Within optB88-vdW//r²SCAN+rVV10, tricarbonyl(trimethylenemethane)ruthenium adsorbed on a full inhibitor layer of aniline (bound by aniline → C6H6N* + H*; 4.5 per nm²) on bare (001) face of TiSi2 in the C54 structure (Strukturbericht notation) (1.57 nm² cell) (remark: not checked against measurements; the slab has a lower form) is found to have a molecular E_ads, negative for exothermic adsorption of -0.52 eV.
Within optB88-vdW//r²SCAN+rVV10, Mo(CO)6 adsorbed on a full inhibitor layer of 2,2,6,6-tetramethyl-3,5-heptanedione (enol) (bound by Hthd → C11H19O2* + ½ H2; 1.3 per nm²), less one molecule per cell, on bare W(110) (1.48 nm² cell) (remark: not checked against measurements; the adsorbed molecule has taken so much charge that it has all but reacted) is found to have a molecular E_ads, negative for exothermic adsorption of -4.77 eV.
Tricarbonyl(trimethylenemethane)ruthenium adsorbed on methyl-functionalized amorphous SiO2 (model of SiOCH) with 2.8 Si-CH3/nm² and 1.4 OH/nm² (1.45 nm² cell) was studied in optB88-vdW//r²SCAN+rVV10 (remark: not checked against measurements; one patch of a glass that a learned potential made; the slab may have a lower form), where its molecular E_ads, negative for exothermic adsorption equals -0.78 eV.
H2 adsorbed on amorphous TiO2 with 4.1 OH per nm², carrying the product of O-H* + MoOF4 → O-MoOF3* + HF (1.46 nm² cell) was studied in ωB97M-V//r²SCAN+rVV10 (remark: not checked against measurements; one patch of a glass that a learned potential made; the reference surface relaxed to a lower form), where its molecular E_ads, negative for exothermic adsorption equals -0.15 eV.
Mo(CO)6 adsorbed on a full inhibitor layer of acetic acid (bound by AcOH + OH* → C2H3O2* + H2O; 5.4 per nm²) on non-crystalline Al2O3 with 7.2 surface OH groups per square nanometer (1.11 nm² cell) was studied in HSE06-D3(BJ)//r²SCAN+rVV10 (remark: not checked against measurements; one patch of a glass that a learned potential made; the reference layer relaxed to a lower form; the slab has a lower form), where its molecular E_ads, negative for exothermic adsorption equals -0.55 eV.
Within RPBE//r²SCAN+rVV10, phenol adsorbed on clean (0001) surface of ruthenium (1.01 nm² cell) (remark: not checked against measurements) is found to have a molecular E_ads, negative for exothermic adsorption of -0.46 eV.
Tetrakis(dimethylamido)molybdenum adsorbed on a full inhibitor layer of acetylacetone (enol) (bound by Hacac + NH2* → C5H7O2* + NH3; 3.4 per nm²) on amorphous Si3N4 with 4.3 NH2 and 4.3 NH per nm² (1.16 nm² cell) was studied in rev-vdW-DF2//r²SCAN+rVV10 (remark: not checked against measurements; one patch of a glass that a learned potential made; the slab has a lower form), where its molecular E_ads, negative for exothermic adsorption equals -0.87 eV.
Tetrakis(dimethylamido)hafnium adsorbed on a full inhibitor layer of hexanethiol (bound by HexSH + OH* → C6H13S* + H2O; 4.2 per nm²), less one molecule per cell, on amorphous HfO2 with 6.7 OH per nm² (1.19 nm² cell) was studied in HSE06-D3(BJ)//r²SCAN+rVV10 (remark: not checked against measurements; one patch of a glass that a learned potential made; the reference layer relaxed to a lower form), where its molecular E_ads, negative for exothermic adsorption equals -0.80 eV.
Within rev-vdW-DF2//r²SCAN+rVV10, butanethiol adsorbed on Cu(100), with half a layer of Cl in fourfold hollows (c(2×2)) (1.01 nm² cell) (remark: not checked against measurements) is found to have a molecular E_ads, negative for exothermic adsorption of -0.39 eV.
Within rev-vdW-DF2//r²SCAN+rVV10, H2 adsorbed on a full inhibitor layer of aniline (bound by aniline + OH* → C6H6N* + H2O; 2.3 per nm²) on hydroxylated m-ZrO2(-111) surface (4.5 bridging OH/nm²) (1.33 nm² cell) (remark: r2SCAN+rVV10 missed its lab check on layers' densities and losses) is found to have a molecular E_ads, negative for exothermic adsorption of -0.08 eV.
Within rev-vdW-DF2//r²SCAN+rVV10, HfCl4 adsorbed on bare WC(0001), ending in W (0.88 nm² cell) (remark: not checked against measurements; a lower, reacted state exists; the adsorbed molecule has a nearly broken bond) is found to have a molecular E_ads, negative for exothermic adsorption of -2.40 eV.
Pentakis(dimethylamido)tantalum adsorbed on clean (100)-oriented TiN surface (1.16 nm² cell) was studied in rev-vdW-DF2//r²SCAN+rVV10 (remark: not checked against measurements; crowded by its periodic images), where its molecular E_ads, negative for exothermic adsorption equals -1.46 eV.
Triisobutylaluminium adsorbed on clean (110) surface of molybdenum (1.54 nm² cell) was studied in optB88-vdW//r²SCAN+rVV10 (remark: not checked against measurements), where its molecular E_ads, negative for exothermic adsorption equals -2.58 eV.
Bis(cyclopentadienyl)dihydridomolybdenum adsorbed on W native oxide, modeled as a-WO3 with 4.1 OH/nm² (1.46 nm² cell) was studied in r²SCAN+rVV10 (remark: not checked against measurements; one patch of a glass that a learned potential made), where its molecular E_ads, negative for exothermic adsorption equals -1.35 eV.
Within r²SCAN+rVV10, SnCl4 adsorbed on H-capped silicon (100)-(2×1) surface, one H on each atom of the dimers (1.18 nm² cell) (remark: not checked against measurements) is found to have a molecular E_ads, negative for exothermic adsorption of -0.38 eV.